DFT results

Crystal  Case  Functional  Remark  N 1s core-level binding energy (CLBE, from the surface's pre-adsorption vacuum level, aligned to one measured peak) [eV]  N 1s CLS relative to the substrate component [eV]
clean β-Si$_3$N$_4$(0001) slab  N atom (bonded to 2 C and Si) of intact adsorbed SiH3(NiPr2), θ = 0.67 nm⁻²  HSE06 ΔSCF on r2SCAN+rVV10 geometries  its lab check passed, but had no case like this; the surface is metastable, as it has a lower form; at best metastable, as a reacted form is lower  404.87  2.21